Computed values

Q: What does HSE06-D3(BJ)//r2SCAN+rVV10 with a ωB97M-V cluster correction give for the etch step (*O)2Si(CH3)2 + H2O(g) → (*O)2Si(CH3)(OH) + CH4(g) (H2O replacing CH3) on a-SiO₂ (4.1 Si-CH₃/nm²) (cleavage of the 1.85 Å bond of the Si initially coordinated by O at 1.64 and 1.65 Å and C at 1.84 and 1.85 Å, cell area 1.45 nm²) (remark: not checked against measurements; may include the release of crowding strain; one patch of a glass that a learned potential made; one site of one small amorphous model)?
A: The ΔE (separated reactants → separated products) is -1.17 eV and the energy of the adsorbed products relative to the separated reactants is -1.45 eV.

Task: estimate the binary-encounter-Bethe (BEB) theory on Hartree-Fock orbitals with an ωB97M-V threshold result for gaseous Mo(O2CH)3 (name: tris(formato)molybdenum) (remark: not checked against measurements; Hartree-Fock's electronic state may differ from DFT's).
Answer: maximum total electron ionization cross section σ_max 16.6 Å² and electron energy at the ionization cross section maximum 98 eV

Q: What does DFT-r2SCAN give for a Zn atom (bonded to 3 O; 3.70 Å from the defect) at an O vacancy (charge +2; the missing O was bonded to 1 Ga and 2 Zn; nearest metals Ga at 1.9 Å, Zn at 2.9 Å, Ga at 2.9 Å, Zn at 3.0 Å and Zn at 3.1 Å) in amorphous Ga-Zn oxide (Ga:Zn = 2:1) (remark: not checked against measurements; a learned potential made the glass; without the cell's charged background, about 0.2 eV higher per unit of positive charge; with the core hole its sign may differ)?
A: The initial-state Zn 1s binding energy relative to the average for zinc in the defect-free film is 0.58 eV and the initial-state ΔBE(Zn 1s) vs. the same atom without the defect is 0.02 eV.

Q: What does RPBE//rev-vdW-DF2 give for the reaction Rh(CH2CHCHCH2)(Cp)* + O* → Rh(CH2CHCHCH2)* + cyclo[CH(O)CHCHCHCH]* on Rh(111) (remark: this method puts whole depositions too far uphill)?
A: The reaction energy for separately adsorbed reactants and products is 0.45 eV.

Q: What does DFT-r2SCAN give for interstitial O in amorphous In-Ga-Zn oxide (In:Ga:Zn = 4:1:1) (charge 0, as a peroxide ion, with O bonded to Zn at 2.08 Å, In at 2.16 Å, and O bonded to In at 2.18 Å, In at 2.31 Å, Zn at 2.36 Å) (remark: a learned potential made the glass)?
A: The oxygen–oxygen bond length is 1.477 angstrom, the harmonic frequency of the defect's highest localized mode with the host clamped is 874 cm^-1 and the mean Bader charge on those oxygen atoms is -0.70 e.

Q: What does optB88-vdW//rev-vdW-DF2 give for the elementary reaction TaNF₄* + H* → TaNF₃* + HF* on ε-TaN(101̄1) with N termination (remark: the same calculation in rev-vdW-DF2 missed its lab check; a lower path, on which other bonds change too, may exist; a much lower path may exist; a reactant or product has no intact minimum)?
A: The activation energy relative to the separately adsorbed reactants is 2.55 eV.

Q: What does a collision-limit estimate on ωB97M(2)//PBE0-D3(BJ) give for the gas-phase reaction TiCl2(OiPr)2 → TiCl(OiPr)2 + Cl (remark: not checked against measurements)?
A: The upper limit of log10 k∞ (k∞ in s⁻¹) at 200 °C is -27.8, the upper limit of log10 k∞ (k∞ in s⁻¹) at 300 °C is -19.9 and the upper limit of log10 k∞ (k∞ in s⁻¹) at 400 °C is -14.4.

Task: estimate the DFT-HSE06 result for a vacancy–F defect pair (V(Ga)–F(N)) in wurtzite gallium(III) nitride (charge +1, spin 1, about Cs symmetry, nucleus: Ga with 4 N at 1.93 to 1.94 Å, 1.93 Å from the atom with the most spin, mean of 2 alike) (remark: the ground state is unsure).
Answer: ⁶⁹Ga nuclear quadrupole coupling eQV_zz/h 6.91 MHz, quadrupolar asymmetry parameter η_Q 0.57, atomic spin population (Voronoi partitioning) -0.001 electrons, s contribution to the site's PAW-sphere spin magnetisation -0.005 electrons, N_p↑ − N_p↓ in the atom's PAW sphere -0.009 electrons and integrated d spin density inside the atomic PAW sphere 0.010 electrons